According to detailed balance with unit sticking on optB88-vdW//rev-vdW-DF2, adsorbed 1,3-C6H8 (cyclohexadiene) on Ir(100) (chd: 1,3-cyclohexadiene) (remark: the same calculation in rev-vdW-DF2 missed its lab check on binding energies) has a log10 k_des (s⁻¹) at 200 °C of -11.6, a log10 k_des (s⁻¹) at 300 °C of -6.3 and a log10 k_des (s⁻¹) at 400 °C of -2.7.

According to detailed balance with unit sticking on optB88-vdW//rev-vdW-DF2, Ru(CO)4 adsorbed on Al/Ru-terminated RuAl(110) (remark: the same calculation in rev-vdW-DF2 missed its lab check on binding energies; a bond is so stretched that an adsorbate may be little more than its pieces; a ligand is bound by another atom than usual) has a log10 k_des (s⁻¹) at 200 °C of -32.3, a log10 k_des (s⁻¹) at 300 °C of -23.1 and a log10 k_des (s⁻¹) at 400 °C of -16.6.

At the detailed balance with unit sticking on r2SCAN+rVV10//rev-vdW-DF2 level, Ti(CH3CH(CH3)O)4 adsorbed on Si/Ti-terminated C54-TiSi2(131) (axes a < b < c) (remark: the same calculation in rev-vdW-DF2 missed its lab check on binding energies) shows a log10 k_des (s⁻¹) at 200 °C of -20.4, a log10 k_des (s⁻¹) at 300 °C of -13.1 and a log10 k_des (s⁻¹) at 400 °C of -8.0.

At the detailed balance with unit sticking on r2SCAN+rVV10//rev-vdW-DF2 level, Al(CH3)I2 adsorbed on Al/Cu-terminated θ-CuAl2 (101) slab (remark: the same calculation in rev-vdW-DF2 missed its lab check on binding energies; some starts fell apart, so it may be short-lived) shows a log10 k_des (s⁻¹) at 200 °C of -1.9, a log10 k_des (s⁻¹) at 300 °C of 1.4 and a log10 k_des (s⁻¹) at 400 °C of 3.7.

According to detailed balance with unit sticking on r2SCAN+rVV10//rev-vdW-DF2, N2 on Al-terminated Ni2Al3(10-11) (remark: the same calculation in rev-vdW-DF2 missed its lab check on binding energies) has a log10 k_des (s⁻¹) at 200 °C of 2.7, a log10 k_des (s⁻¹) at 300 °C of 5.2 and a log10 k_des (s⁻¹) at 400 °C of 6.9.

At the detailed balance with unit sticking on RPBE//rev-vdW-DF2 level, AlH2Cp adsorbed on Al-terminated NiAl(100) (remark: the same calculation in rev-vdW-DF2 missed its lab check on binding energies; an adsorbate's ring lies on the surface, and has nearly left its metal) shows a log10 k_des (s⁻¹) at 200 °C of -2.2, a log10 k_des (s⁻¹) at 300 °C of 1.7 and a log10 k_des (s⁻¹) at 400 °C of 4.4.

At the detailed balance with unit sticking on r2SCAN+rVV10//rev-vdW-DF2 level, Ni(CH2CHCH2)Cp adsorbed on Ni/Si-terminated NiSi(010) (axes b < a < c) (remark: the same calculation in rev-vdW-DF2 missed its lab check on binding energies) shows a log10 k_des (s⁻¹) at 200 °C of -13.6, a log10 k_des (s⁻¹) at 300 °C of -7.9 and a log10 k_des (s⁻¹) at 400 °C of -3.9.

According to detailed balance with unit sticking on r2SCAN+rVV10//rev-vdW-DF2, adsorbed SiCl2F2 on Co/Si-terminated CoSi2(110) (remark: the same calculation in rev-vdW-DF2 missed its lab check on binding energies) has a log10 k_des (s⁻¹) at 200 °C of 12.1, a log10 k_des (s⁻¹) at 300 °C of 12.7 and a log10 k_des (s⁻¹) at 400 °C of 13.1.

According to detailed balance with unit sticking on optB88-vdW//rev-vdW-DF2, Al(CH3CH(CH2)CH3)2(Me-amd)(ads) on RhAl(110) (Al/Rh termination) (Me-amd: N,N'-dimethylacetamidinate) (remark: the same calculation in rev-vdW-DF2 missed its lab check on binding energies) has a log10 k_des (s⁻¹) at 200 °C of -0.5.

At the detailed balance with unit sticking on optB88-vdW//rev-vdW-DF2 level, CH3CH2CH2CH3* on Rh(100) (remark: the same calculation in rev-vdW-DF2 missed its lab check on binding energies) shows a log10 k_des (s⁻¹) at 200 °C of 8.8, a log10 k_des (s⁻¹) at 300 °C of 9.9 and a log10 k_des (s⁻¹) at 400 °C of 10.7.